Q: What does r2SCAN meta-GGA give for orthorhombic Au$_2$CuHf in Pmmn?
A: The states at Fermi level with spin-orbit coupling is 0.39 per eV per atom.

Task: estimate the r2SCAN meta-GGA result for MgNi9Sb2 in P4/mmm.
Answer: log moment slope with log volume 3.24 and hydrostatic bulk modulus 172 GPa

Task: estimate the r2SCAN meta-GGA result for orthorhombic Ru$_4$Ta$_3$Sc in Pmmm.
Answer: reflectance (450 nm) 54 %, reflectance (550 nm) 52 %, reflectance (633 nm) 49 % and reflectance (650 nm) 48 %

Task: estimate the r2SCAN meta-GGA result for orthorhombic ZnZr$_5$ in Cmmm.
Answer: permittivity at 633 nm (ε1) -6.9 and permittivity at 633 nm (ε2) 23